Calculated properties

| crystal | symmetry | system | method | remark | result | measured |
|---|---|---|---|---|---|---|
| SnSi3O8 | C2 | - | r2SCAN+D3(BJ) | - | average electron effective mass 0.72 mₑ | - |
| rutile VO2 | P42/mnm | (1 0 0) slab, film thickness 11.5 Å | DFT (PBE) | - | workfunction 5.8 eV | VO2 (P21/c): work function = 4.81 eV |
| Sr4TeS3 | Pm-3m | - | r2SCAN0 | doubtful: it includes the strain energy of another functional's geometry | enthalpy of mixing ΔH_mix from the Fm-3m end members SrTe and SrS 88.14 meV atom⁻¹ | - |
| PbGeO3 | R3c | neutral Pb vacancy, supercell of 30 atoms | HSE06 hybrid DFT | - | calculated widest gap in the density of states around E_F 1.258 eV; calculated HOMO-LUMO energy gap ΔE_HL 1.258 eV | PbGeO3 (phase not stated): optical gap = 3.94 eV (powder, nanostructure, flower-like microstructures of nanorods 100-300 nm wide, optical absorption edge) |
| TaNbO5 | P2/m | W replacing Nb, on 1 of 4 sublattice sites | PET-OMAD-S (machine-learned potential) | - | ΔE_sub 1.8 eV | - |
| HfZrO4 | P21 | (1 0 0) slab, film thickness 5.0 Å | DFT (PBEsol) | - | E_vac − E_VBM 7.3 eV | - |
| WC-type CrC | - | - | DFT (PBEsol) | - | mean density of states in a window of roughly ±0.2 eV centred on E_F 0.313 states/eV per atom; mean Fermi velocity ⟨v_F⟩ 3.783 10⁵ m/s | - |
| Cu2GaAlO4 | P-3m1 | neutral Cu vacancy, relative to the pure elements, supercell of 32 atoms | r2SCAN meta-GGA | doubtful: it includes the strain energy of another functional's geometry | E_f 1.3 eV | - |
| Rb2SnBr3Cl3 | Fmm2 | - | r2SCAN meta-GGA | - | a-axis length 10.42 Å; lattice parameter b 10.53 Å; c-axis lattice parameter 10.54 Å | - |
| Hf3ZrO8 | Amm2 | neutral O vacancy (site 1 of 6), supercell of 24 atoms | DFT (PBEsol) | - | calculated widest gap in the density of states around E_F 2.684 eV; calculated HOMO-LUMO energy gap ΔE_HL 1.056 eV | - |
| WCr2P3 | P-6m2 | (11-20) surface, 6.2 Å film | r2SCAN meta-GGA | doubtful | workfunction 4.7 eV | - |
| SiGe | I-4m2 | neutral Si on the Ge site (next to 2 Ge and 2 Si), (001)-oriented, in-plane biaxial strain of -0.8%, supercell size 30 atoms | HSE06@PBE | doubtful: the k-points may have missed a band edge, or a crossing of bands | calculated widest gap in the density of states around E_F 1.044 eV; calculated HOMO-LUMO energy gap ΔE_HL 1.044 eV | Si0.5Ge0.5 (alloy, amorphous): optical gap = 1.43 eV (film, hydrogenated a-Si,Ge:H, about 50 at.% Ge, magnetron sputtered, Tauc plot) |